Simulation summary

Ru(0001) with 1 ML of H in fcc sites, surface Ru atom (bonded to 2 H and 9 Ru; level with the adsorbate-free surface's top heavy atom; one of 2 alike) beside reacted NH2 (turned into NH3 (with H from the slab, on Ru)), at a coverage of 0.99/nm²; PBEsol ΔSCF on r2SCAN+rVV10 geometries (remark: other products may be lower); Ru 3d5/2 binding energy (referenced to the Fermi level, calibrated to one measured line) 279.72 eV; Ru 3d5/2 core-level shift with respect to the substrate line -0.28 eV